Ag<sub>2</sub>CdSiTe<sub>2</sub>Se<sub>2</sub> (C2), CB electrons
functional: HSE06 + SOC
Seebeck coefficient at 300 K and a carrier concentration of 1e+18 cm⁻³: -236 uV/K
Seebeck coefficient at 300 K and a carrier concentration of 1e+19 cm⁻³: -84 uV/K
Seebeck coefficient at 300 K and a carrier concentration of 1e+20 cm⁻³: -27 uV/K

KAsOF4 (P21/c), holes
functional: r²SCAN + SOC
remark: The holes are so heavy that they may hop rather than move in bands, which the calculation assumes
Seebeck coefficient at 300 K and a carrier concentration of 1e+18 cm⁻³: 761 uV/K
Seebeck coefficient at 300 K and a carrier concentration of 1e+19 cm⁻³: 563 uV/K
Seebeck coefficient at 300 K and a carrier concentration of 1e+20 cm⁻³: 364 uV/K
Seebeck coefficient at 300 K and a carrier concentration of 1e+21 cm⁻³: 165 uV/K

Ag<sub>4</sub>(SO<sub>4</sub>)Te (P2<sub>1</sub>3), hole carriers
functional: r²SCAN + SOC
remark: The undoped crystal's own electrons and holes change the coefficient by 10 μV/K or more up to 10¹⁸ per cm³ at 900 K, and the second set's often at heavier doping and lower temperature too. Those values hang on the gap, and on giving electrons and holes the same relaxation time. r2SCAN usually makes a gap too narrow. HSE06 gives these bands a gap of 1.73 eV; The holes are so heavy that they may hop rather than move in bands, which the calculation assumes
Seebeck coefficient at 300 K and a carrier concentration of 1e+18 cm⁻³: 720 uV/K
Seebeck coefficient at 300 K and a carrier concentration of 1e+19 cm⁻³: 522 uV/K
Seebeck coefficient at 300 K and a carrier concentration of 1e+20 cm⁻³: 323 uV/K
Seebeck coefficient at 300 K and a carrier concentration of 1e+21 cm⁻³: 127 uV/K

Sr2ZrO4 (Pbam), holes
functional: r²SCAN + SOC
Seebeck coefficient at 300 K and a carrier concentration of 1e+18 cm⁻³: 671 uV/K
Seebeck coefficient at 300 K and a carrier concentration of 1e+19 cm⁻³: 474 uV/K
Seebeck coefficient at 300 K and a carrier concentration of 1e+20 cm⁻³: 283 uV/K
Seebeck coefficient at 300 K and a carrier concentration of 1e+21 cm⁻³: 117 uV/K

CdAlAsSe (R3m), electrons
functional: HSE06 + SOC
Seebeck coefficient at 300 K and a carrier concentration of 1e+18 cm⁻³: -229 uV/K
Seebeck coefficient at 300 K and a carrier concentration of 1e+19 cm⁻³: -79 uV/K
Seebeck coefficient at 300 K and a carrier concentration of 1e+20 cm⁻³: -21 uV/K

silver metaborate (Cc), CB electrons
functional: r²SCAN + SOC
Seebeck coefficient at 300 K and a carrier concentration of 1e+18 cm⁻³: -478 uV/K
Seebeck coefficient at 300 K and a carrier concentration of 1e+19 cm⁻³: -283 uV/K
Seebeck coefficient at 300 K and a carrier concentration of 1e+20 cm⁻³: -112 uV/K
Seebeck coefficient at 300 K and a carrier concentration of 1e+21 cm⁻³: -27 uV/K

NaInSi<sub>2</sub>O<sub>6</sub> pyroxene, CB electrons
functional: r²SCAN + SOC
Seebeck coefficient at 300 K and a carrier concentration of 1e+18 cm⁻³: -387 uV/K
Seebeck coefficient at 300 K and a carrier concentration of 1e+19 cm⁻³: -198 uV/K
Seebeck coefficient at 300 K and a carrier concentration of 1e+20 cm⁻³: -61 uV/K

K2AgNbS4 (Fddd), holes
functional: HSE06 + SOC
Seebeck coefficient at 300 K and a carrier concentration of 1e+18 cm⁻³: 604 uV/K
Seebeck coefficient at 300 K and a carrier concentration of 1e+19 cm⁻³: 407 uV/K
Seebeck coefficient at 300 K and a carrier concentration of 1e+20 cm⁻³: 216 uV/K
Seebeck coefficient at 300 K and a carrier concentration of 1e+21 cm⁻³: 71 uV/K

InMoO<sub>4</sub>F (C2/m), hole carriers
functional: r²SCAN + SOC
remark: The holes are so heavy that they may hop rather than move in bands, which the calculation assumes
Seebeck coefficient at 300 K and a carrier concentration of 1e+18 cm⁻³: 758 uV/K
Seebeck coefficient at 300 K and a carrier concentration of 1e+19 cm⁻³: 560 uV/K
Seebeck coefficient at 300 K and a carrier concentration of 1e+20 cm⁻³: 362 uV/K
Seebeck coefficient at 300 K and a carrier concentration of 1e+21 cm⁻³: 171 uV/K

Sr5Nb4O15 (P-3m1), holes
functional: r²SCAN + SOC
Seebeck coefficient at 300 K and a carrier concentration of 1e+18 cm⁻³: 653 uV/K
Seebeck coefficient at 300 K and a carrier concentration of 1e+19 cm⁻³: 457 uV/K
Seebeck coefficient at 300 K and a carrier concentration of 1e+20 cm⁻³: 277 uV/K
Seebeck coefficient at 300 K and a carrier concentration of 1e+21 cm⁻³: 151 uV/K

Ca<sub>4</sub>TiN<sub>4</sub> (P-1), CB electrons
functional: HSE06 + SOC
Seebeck coefficient at 300 K and a carrier concentration of 1e+18 cm⁻³: -411 uV/K
Seebeck coefficient at 300 K and a carrier concentration of 1e+19 cm⁻³: -220 uV/K
Seebeck coefficient at 300 K and a carrier concentration of 1e+20 cm⁻³: -75 uV/K
Seebeck coefficient at 300 K and a carrier concentration of 1e+21 cm⁻³: -20 uV/K

InAlAs2 (R3m), holes
functional: HSE06 + SOC
Seebeck coefficient at 300 K and a carrier concentration of 1e+18 cm⁻³: 365 uV/K
Seebeck coefficient at 300 K and a carrier concentration of 1e+19 cm⁻³: 191 uV/K
Seebeck coefficient at 300 K and a carrier concentration of 1e+20 cm⁻³: 95 uV/K
Seebeck coefficient at 300 K and a carrier concentration of 1e+21 cm⁻³: 33 uV/K

AgCuCdSiTe<sub>4</sub> (I-4), CB electrons
functional: HSE06 + SOC
Seebeck coefficient at 300 K and a carrier concentration of 1e+18 cm⁻³: -244 uV/K
Seebeck coefficient at 300 K and a carrier concentration of 1e+19 cm⁻³: -130 uV/K
Seebeck coefficient at 300 K and a carrier concentration of 1e+20 cm⁻³: -63 uV/K

MgSc<sub>2</sub>HfN<sub>4</sub> (P2/m), CB electrons
functional: HSE06 + SOC
Seebeck coefficient at 300 K and a carrier concentration of 1e+18 cm⁻³: -384 uV/K
Seebeck coefficient at 300 K and a carrier concentration of 1e+19 cm⁻³: -196 uV/K
Seebeck coefficient at 300 K and a carrier concentration of 1e+20 cm⁻³: -62 uV/K

LiNbO3-type PbZnO3 (R3c), electrons
functional: r²SCAN + SOC
remark: The undoped crystal's own electrons and holes change the coefficient by 10 μV/K or more up to 10¹⁸ per cm³ at 300 K, up to 10¹⁹ at 600 K and up to 10¹⁹ at 900 K, and the second set's often at heavier doping and lower temperature too. Those values hang on the gap, and on giving electrons and holes the same relaxation time. r2SCAN usually makes a gap too narrow. HSE06 gives these bands a gap of 1.19 eV
Seebeck coefficient at 300 K and a carrier concentration of 1e+18 cm⁻³: -264 uV/K
Seebeck coefficient at 300 K and a carrier concentration of 1e+19 cm⁻³: -108 uV/K
Seebeck coefficient at 300 K and a carrier concentration of 1e+20 cm⁻³: -29 uV/K

CaGa<sub>4</sub>O<sub>7</sub> (C2/c), hole carriers
functional: HSE06 + SOC
Seebeck coefficient at 300 K and a carrier concentration of 1e+18 cm⁻³: 686 uV/K
Seebeck coefficient at 300 K and a carrier concentration of 1e+19 cm⁻³: 488 uV/K
Seebeck coefficient at 300 K and a carrier concentration of 1e+20 cm⁻³: 289 uV/K
Seebeck coefficient at 300 K and a carrier concentration of 1e+21 cm⁻³: 82 uV/K

silver yttrium molybdate (C2/m), hole carriers
functional: r²SCAN + SOC
Seebeck coefficient at 300 K and a carrier concentration of 1e+18 cm⁻³: 689 uV/K
Seebeck coefficient at 300 K and a carrier concentration of 1e+19 cm⁻³: 491 uV/K
Seebeck coefficient at 300 K and a carrier concentration of 1e+20 cm⁻³: 293 uV/K
Seebeck coefficient at 300 K and a carrier concentration of 1e+21 cm⁻³: 99 uV/K

Na2Se2 (P63/mmc), electrons
functional: r²SCAN + SOC
remark: The undoped crystal's own electrons and holes change the coefficient by 10 μV/K or more up to 10¹⁸ per cm³ at 900 K, and the second set's often at heavier doping and lower temperature too. Those values hang on the gap, and on giving electrons and holes the same relaxation time. r2SCAN usually makes a gap too narrow. HSE06 gives these bands a gap of 1.27 eV
Seebeck coefficient at 300 K and a carrier concentration of 1e+18 cm⁻³: -358 uV/K
Seebeck coefficient at 300 K and a carrier concentration of 1e+19 cm⁻³: -173 uV/K
Seebeck coefficient at 300 K and a carrier concentration of 1e+20 cm⁻³: -58 uV/K

B1 holmium nitride, CB electrons
functional: HSE
Seebeck coefficient at 300 K and a carrier concentration of 1e+18 cm⁻³: -427 uV/K
Seebeck coefficient at 300 K and a carrier concentration of 1e+19 cm⁻³: -234 uV/K
Seebeck coefficient at 300 K and a carrier concentration of 1e+20 cm⁻³: -81 uV/K

Zr<sub>2</sub>SeS<sub>3</sub> (C2/m), hole carriers
functional: HSE06 + SOC
Seebeck coefficient at 300 K and a carrier concentration of 1e+18 cm⁻³: 456 uV/K
Seebeck coefficient at 300 K and a carrier concentration of 1e+19 cm⁻³: 268 uV/K
Seebeck coefficient at 300 K and a carrier concentration of 1e+20 cm⁻³: 140 uV/K
Seebeck coefficient at 300 K and a carrier concentration of 1e+21 cm⁻³: 42 uV/K

C<sub>6</sub>H<sub>16</sub>O<sub>4</sub>SSn (P-1), hole carriers
functional: r²SCAN + SOC
remark: The holes are so heavy that they may hop rather than move in bands, which the calculation assumes
Seebeck coefficient at 300 K and a carrier concentration of 1e+18 cm⁻³: 670 uV/K
Seebeck coefficient at 300 K and a carrier concentration of 1e+19 cm⁻³: 472 uV/K
Seebeck coefficient at 300 K and a carrier concentration of 1e+20 cm⁻³: 276 uV/K
Seebeck coefficient at 300 K and a carrier concentration of 1e+21 cm⁻³: 96 uV/K

barium trisulfide (P-42<sub>1</sub>m), CB electrons
functional: HSE06 + SOC
Seebeck coefficient at 300 K and a carrier concentration of 1e+18 cm⁻³: -503 uV/K
Seebeck coefficient at 300 K and a carrier concentration of 1e+19 cm⁻³: -306 uV/K
Seebeck coefficient at 300 K and a carrier concentration of 1e+20 cm⁻³: -127 uV/K
Seebeck coefficient at 300 K and a carrier concentration of 1e+21 cm⁻³: -43 uV/K

AgBi<sub>2</sub>RhO<sub>6</sub> (R3), hole carriers
functional: HSE06 + SOC
Seebeck coefficient at 300 K and a carrier concentration of 1e+18 cm⁻³: 693 uV/K
Seebeck coefficient at 300 K and a carrier concentration of 1e+19 cm⁻³: 495 uV/K
Seebeck coefficient at 300 K and a carrier concentration of 1e+20 cm⁻³: 299 uV/K
Seebeck coefficient at 300 K and a carrier concentration of 1e+21 cm⁻³: 122 uV/K

orpiment (As2S3) (P21/c), holes
functional: HSE06 + SOC
Seebeck coefficient at 300 K and a carrier concentration of 1e+18 cm⁻³: 573 uV/K
Seebeck coefficient at 300 K and a carrier concentration of 1e+19 cm⁻³: 375 uV/K
Seebeck coefficient at 300 K and a carrier concentration of 1e+20 cm⁻³: 185 uV/K
Seebeck coefficient at 300 K and a carrier concentration of 1e+21 cm⁻³: 58 uV/K

Li<sub>2</sub>CaTa<sub>2</sub>O<sub>7</sub> (Cmcm), CB electrons
functional: HSE06 + SOC
Seebeck coefficient at 300 K and a carrier concentration of 1e+18 cm⁻³: -510 uV/K
Seebeck coefficient at 300 K and a carrier concentration of 1e+19 cm⁻³: -313 uV/K
Seebeck coefficient at 300 K and a carrier concentration of 1e+20 cm⁻³: -133 uV/K
Seebeck coefficient at 300 K and a carrier concentration of 1e+21 cm⁻³: -24 uV/K

tetragonal yttrium niobate, CB electrons
functional: r²SCAN + SOC
Seebeck coefficient at 300 K and a carrier concentration of 1e+18 cm⁻³: -735 uV/K
Seebeck coefficient at 300 K and a carrier concentration of 1e+19 cm⁻³: -536 uV/K
Seebeck coefficient at 300 K and a carrier concentration of 1e+20 cm⁻³: -338 uV/K
Seebeck coefficient at 300 K and a carrier concentration of 1e+21 cm⁻³: -144 uV/K

LiInS2 (Pna21), holes
functional: r²SCAN + SOC
Seebeck coefficient at 300 K and a carrier concentration of 1e+18 cm⁻³: 601 uV/K
Seebeck coefficient at 300 K and a carrier concentration of 1e+19 cm⁻³: 405 uV/K
Seebeck coefficient at 300 K and a carrier concentration of 1e+20 cm⁻³: 222 uV/K
Seebeck coefficient at 300 K and a carrier concentration of 1e+21 cm⁻³: 90 uV/K

Sr<sub>3</sub>B<sub>6</sub>O<sub>11</sub>F<sub>2</sub> (P2<sub>1</sub>), CB electrons
functional: HSE06 + SOC
Seebeck coefficient at 300 K and a carrier concentration of 1e+18 cm⁻³: -427 uV/K
Seebeck coefficient at 300 K and a carrier concentration of 1e+19 cm⁻³: -235 uV/K
Seebeck coefficient at 300 K and a carrier concentration of 1e+20 cm⁻³: -80 uV/K

BiInWO<sub>6</sub> (P-31c), CB electrons
functional: r²SCAN + SOC
Seebeck coefficient at 300 K and a carrier concentration of 1e+18 cm⁻³: -528 uV/K
Seebeck coefficient at 300 K and a carrier concentration of 1e+19 cm⁻³: -332 uV/K
Seebeck coefficient at 300 K and a carrier concentration of 1e+20 cm⁻³: -151 uV/K
Seebeck coefficient at 300 K and a carrier concentration of 1e+21 cm⁻³: -43 uV/K

LaCuMg<sub>2</sub>S<sub>4</sub> (Cmcm), hole carriers
functional: r²SCAN + SOC
Seebeck coefficient at 300 K and a carrier concentration of 1e+18 cm⁻³: 507 uV/K
Seebeck coefficient at 300 K and a carrier concentration of 1e+19 cm⁻³: 314 uV/K
Seebeck coefficient at 300 K and a carrier concentration of 1e+20 cm⁻³: 157 uV/K
Seebeck coefficient at 300 K and a carrier concentration of 1e+21 cm⁻³: 51 uV/K

MgCu2-type BaPd<sub>2</sub>, hole carriers
functional: HSE06 + SOC
Seebeck coefficient at 300 K and a carrier concentration of 1e+18 cm⁻³: -29 uV/K
Seebeck coefficient at 300 K and a carrier concentration of 1e+19 cm⁻³: -29 uV/K
Seebeck coefficient at 300 K and a carrier concentration of 1e+20 cm⁻³: -27 uV/K
Seebeck coefficient at 300 K and a carrier concentration of 1e+21 cm⁻³: 10 uV/K

ZrTi<sub>2</sub>O<sub>6</sub> (Cm), hole carriers
functional: r²SCAN + SOC
Seebeck coefficient at 300 K and a carrier concentration of 1e+18 cm⁻³: 772 uV/K
Seebeck coefficient at 300 K and a carrier concentration of 1e+19 cm⁻³: 574 uV/K
Seebeck coefficient at 300 K and a carrier concentration of 1e+20 cm⁻³: 380 uV/K
Seebeck coefficient at 300 K and a carrier concentration of 1e+21 cm⁻³: 198 uV/K